Simulation summary

gaseous AsHBr2, name: dibromoarsine by B2GP-PLYP-D3(BJ)//ωB97X-D3(BJ) => vertical IE 9.86 eV
gaseous TaMeCl4, name: tetrachloro(methyl)tantalum by r2SCAN-D4//ωB97X-D3(BJ) (remark: not checked against measurements) => vertical IE 10.37 eV, adiabatic IE 8.87 eV, vertical electron affinity 1.73 eV, adiabatic EA 1.99 eV, first VDE of the corresponding monoanion 2.24 eV
gaseous SiMe2(OEt), name: ethoxodimethylsilicon by B2GP-PLYP-D3(BJ)//ωB97X-D3(BJ) (remark: not checked against measurements) => vertical IE 7.10 eV, adiabatic IE 5.83 eV, vertical electron affinity 0.25 eV, adiabatic EA 0.87 eV, first VDE of the corresponding monoanion 1.52 eV
gaseous W(CO)4(N2), name: tetracarbonyl(dinitrogen)tungsten by B2GP-PLYP-D3(BJ)//ωB97X-D3(BJ) (remark: not checked against measurements) => vertical IE 8.27 eV, adiabatic IE 8.21 eV, vertical electron affinity 1.75 eV, adiabatic EA 2.00 eV, first VDE of the corresponding monoanion 2.07 eV
gaseous TaCl2(OMe), name: dichloro(methoxo)tantalum by r2SCAN-D4//ωB97X-D3(BJ) (remark: not checked against measurements) => vertical IE 6.87 eV, adiabatic IE 6.76 eV, vertical electron affinity 0.45 eV, adiabatic EA 0.71 eV, first VDE of the corresponding monoanion 1.00 eV
gaseous SnH(OH)3, name: hydridotrihydroxotin by PBE0-D3(BJ)//ωB97X-D3(BJ) (remark: not checked against measurements) => vertical IE 10.85 eV, adiabatic IE 10.15 eV, adiabatic EA 0.63 eV, first VDE of the corresponding monoanion 2.11 eV
gaseous SeHF, name: fluorohydridoselenium by PBE0-D3(BJ)//ωB97X-D3(BJ) (remark: not checked against measurements) => vertical IE 9.88 eV, adiabatic IE 9.77 eV, vertical electron affinity 0.21 eV, first VDE of the corresponding monoanion 2.72 eV
gaseous La(iPrCp)2, name: bis(isopropylcyclopentadienyl)lanthanum by r2SCAN-D4//ωB97X-D3(BJ) (remark: not checked against measurements) => vertical IE 4.51 eV, adiabatic IP (cation undergoes rearrangement) 4.22 eV
gaseous Ti(CF3)(OMe)3, name: trimethoxo(trifluoromethyl)titanium by r2SCAN-D4//ωB97X-D3(BJ) (remark: not checked against measurements) => vertical IE 9.31 eV, adiabatic IE 8.54 eV, vertical electron affinity -0.03 eV, adiabatic EA 0.72 eV, first VDE of the corresponding monoanion 1.46 eV
gaseous GeBr3I, name: tribromoiodogermane by PBE0-D3(BJ)//ωB97X-D3(BJ) => vertical IE 9.79 eV
gaseous ClCN, name: cyanogen chloride by r2SCAN-D4//ωB97X-D3(BJ) (remark: this method's mean absolute error is over its lab check's limit) => vertical IE 12.18 eV, adiabatic EA 1.06 eV
gaseous SiH(NH2)2, name: diamidohydridosilicon by PBE0-D3(BJ)//ωB97X-D3(BJ) (remark: not checked against measurements) => vertical IE 7.30 eV, adiabatic IE 5.94 eV, vertical electron affinity -0.03 eV, adiabatic EA 0.67 eV, first VDE of the corresponding monoanion 1.55 eV
gaseous SnCl(OH), name: chloro(hydroxo)tin by ωB97M-V//ωB97X-D3(BJ) (remark: not checked against measurements) => vertical IE 10.26 eV, adiabatic IE 9.77 eV, vertical electron affinity 0.82 eV, adiabatic EA 1.06 eV, first VDE of the corresponding monoanion 1.20 eV
gaseous SiH2BrI, name: bromoiodosilane by PBE0-D3(BJ)//ωB97X-D3(BJ) => vertical IE 9.76 eV, adiabatic IE 9.55 eV
gaseous B(PH3), name: (phosphine)boron by B2GP-PLYP-D3(BJ)//ωB97X-D3(BJ) (remark: not checked against measurements; a ground state's spin is unsure) => vertical IE 7.05 eV, adiabatic IE 6.79 eV, vertical electron affinity 0.35 eV, adiabatic EA 0.70 eV
gaseous Zr(OEt)4, name: tetraethoxozirconium by r2SCAN-D4//ωB97X-D3(BJ) (remark: not checked against measurements) => vertical IE 8.31 eV, adiabatic IE 8.37 eV